First-principles data

Crystal & System & Theory & ΔHr at 298 K [eV] \\
\hline
reaction Rh(acac)(CO)2(g) → Rh(s) + CH2CO(g) + C2H2(g) + 3 CO(g) + 3/2 H2(g) & acac: acetylacetonate & CCSD(T) with measured sublimation enthalpies & 5.09 \\